Al2Cu3FeHf2 (space group P3m1) | hybrid DFT (HSE06) | DOS near E_F (about ±0.2 eV) 0.603 states/eV per atom
La2Ru3CoAl4 (space group P-4m2), on the lattice of La2Ru3CoGa4 | optB88-vdW | DOS near E_F (about ±0.2 eV) 0.494 states/eV per atom
VMnBa2O6 (space group Fm-3m), at a pressure of 10 GPa | r2SCAN-L (remark: doubtful) | DOS near E_F (about ±0.2 eV) 0.225 states/eV per atom | spin polarisation near the Fermi level -80.80 % | largest single-site spin moment (m_max) 2.259 μB
rock-salt HgSe (space group Fm-3m), started as I4/mmm | DFT (r2SCAN) | DOS near E_F (about ±0.2 eV) 0.506 states/eV per atom | average band velocity magnitude at E_F 6.012 10⁵ m/s | total energy with respect to the NaCl-type structure 0.00 meV atom⁻¹
InAu2Ag (space group Cmc2_1) | DFT (PBEsol) | DOS near E_F (about ±0.2 eV) 0.296 states/eV per atom
CuPd2Ni2 (space group Cmcm) | hybrid DFT (HSE06) (remark: doubtful: the cell isn't fully relaxed) | DOS near E_F (about ±0.2 eV) 0.241 states/eV per atom | spin polarisation near the Fermi level -9.14 % | largest single-site spin moment (m_max) 1.003 μB
Ni4Ta3 (space group I4/mmm), biaxial ε_∥ = -1.6%, (110) plane | hybrid DFT (HSE06) | DOS near E_F (about ±0.2 eV) 0.342 states/eV per atom
tungsten(IV) oxydichloride (space group C2/m), at a pressure of 3 GPa | r2SCAN+rVV10 | DOS near E_F (about ±0.2 eV) 0.233 states/eV per atom
ScPd6Ge2 (space group P-62m) | r2SCAN+rVV10 | DOS near E_F (about ±0.2 eV) 0.275 states/eV per atom
Co2NbGe (space group Fm-3m) | DFT (r2SCAN) | DOS near E_F (about ±0.2 eV) 0.363 states/eV per atom | average band velocity magnitude at E_F 4.004 10⁵ m/s | spin polarisation near the Fermi level 80.04 % | largest single-site spin moment (m_max) 1.405 μB
Sc4PAsBi2 (space group P2/m), -3% (010) biaxial strain, out-of-plane dimension fixed | hybrid DFT (HSE06) | DOS near E_F (about ±0.2 eV) 0.153 states/eV per atom
Nb2VMo (space group P4/mmm) | vdW-DF3-opt1 | DOS near E_F (about ±0.2 eV) 1.151 states/eV per atom | average band velocity magnitude at E_F 4.727 10⁵ m/s
CoTi2 (space group I4/mmm), uniaxially strained by +2.4% along [110], zero transverse strain | r2SCAN-L | DOS near E_F (about ±0.2 eV) 0.805 states/eV per atom | average band velocity magnitude at E_F 3.248 10⁵ m/s | spin polarisation near the Fermi level -2.48 % | largest single-site spin moment (m_max) 0.865 μB
CuNi2 (space group Immm) | DFT (PBEsol) | DOS near E_F (about ±0.2 eV) 1.549 states/eV per atom | average band velocity magnitude at E_F 1.997 10⁵ m/s | spin polarisation near the Fermi level -72.98 % | largest single-site spin moment (m_max) 0.459 μB
PtIrBaO6 (space group P312), biaxial ε_∥ = +1%, (0001) plane | OFR2 | DOS near E_F (about ±0.2 eV) 0.440 states/eV per atom | spin polarisation near the Fermi level -5.55 % | largest single-site spin moment (m_max) 1.102 μB | ΔE vs. the undeformed cell 2.060 meV atom⁻¹ | ⟨σ_∥⟩ (tension positive) 1.968 GPa
MoTe2, sheet | DFT (LDA) | DOS near E_F (about ±0.2 eV) 0.212 states/eV per atom
argentic fluoride (space group Immm), +4.5% (010) biaxial strain, out-of-plane dimension fixed | HSE06+D3(BJ) (remark: doubtful: the run may have ended in a false, metastable or unconverged electronic or spin state) | DOS near E_F (about ±0.2 eV) 0.146 states/eV per atom
AlCo3Ta2 (space group P4/mmm) | TM | DOS near E_F (about ±0.2 eV) 0.870 states/eV per atom
GaInCo2Ir2Hf2 (space group P-4m2) | r2SCAN+rVV10 | DOS near E_F (about ±0.2 eV) 0.588 states/eV per atom
Mn2Co3Au3 (space group Pmmm) | HISS (remark: doubtful: it relaxed to a cell whose proportions differ from the given one's by over 8%) | DOS near E_F (about ±0.2 eV) 0.283 states/eV per atom | spin polarisation near the Fermi level -22.38 % | largest single-site spin moment (m_max) 4.463 μB
NiAs-type aluminium arsenide | OFR2 | DOS near E_F (about ±0.2 eV) 0.187 states/eV per atom | average band velocity magnitude at E_F 6.701 10⁵ m/s
Pb2NiBa (space group Cmcm), under uniaxial strain of +0.5% in the [100] direction | DFT (r2SCAN) | DOS near E_F (about ±0.2 eV) 0.648 states/eV per atom | ΔE vs. the undeformed cell 0.118 meV atom⁻¹ | uniaxial stress (+ tensile, − compressive) 0.264 GPa
Al2Cu2PtIrHf2 (space group P-4m2), using the Ti2IrPtCu2Al2 cell parameters | optB88-vdW | DOS near E_F (about ±0.2 eV) 0.482 states/eV per atom
Fe2CrCSn (space group P4/mmm) | r2SCAN+SOC | DOS near E_F (about ±0.2 eV) 0.676 states/eV per atom | largest single-site spin moment (m_max) 2.493 μB | largest single-atom μ_orb (magnitude) 0.042 μB
copper germanium telluride (space group Imm2), under uniaxial strain of +0.5% in the [001] direction | DFT (LDA) | DOS near E_F (about ±0.2 eV) 0.183 states/eV per atom
GaInAs2 (space group R-3m), biaxial ε_∥ = +1.5%, (11-20) plane | hybrid DFT (HSE06) | DOS near E_F (about ±0.2 eV) 0.459 states/eV per atom | average band velocity magnitude at E_F 8.484 10⁵ m/s
RuZrSi (space group P-62m), uniaxially strained by +4.5% along [11-20], zero transverse strain | DFT (PBEsol) | DOS near E_F (about ±0.2 eV) 0.505 states/eV per atom | ΔE vs. the undeformed cell 31.17 meV atom⁻¹ | uniaxial stress (+ tensile, − compressive) 13.59 GPa
Hf3ZrP4O2 (space group Amm2) | DFT (r2SCAN) | DOS near E_F (about ±0.2 eV) 0.135 states/eV per atom
Pd4Ca2As3Sb (space group P-4m2), using the Ba2Pd4As3Sb cell parameters | DFT (PBEsol) | DOS near E_F (about ±0.2 eV) 0.510 states/eV per atom
Zn4NdBa3 (space group P4/mmm) | mBEEF | DOS near E_F (about ±0.2 eV) 1.330 states/eV per atom | spin polarisation near the Fermi level 41.94 % | largest single-site spin moment (m_max) 3.310 μB
GaCu2AgSe4 (space group I-42m) | PBEsol+D3(BJ) | DOS near E_F (about ±0.2 eV) 0.656 states/eV per atom
Hf4Sb2AsP (space group P-3m1) | hybrid DFT (HSE06) | DOS near E_F (about ±0.2 eV) 0.171 states/eV per atom